AlHfZn (I4mm, #107) was studied in DFT (LDA), where its atomic volume equals 16.2 Å³/atom. Be₂CdZn₂Te₅ (I4̄m2, #119) was studied in PET-MAD-S 1.6 (machine-learned potential), where its atomic volume equals 27.3 Å³/atom.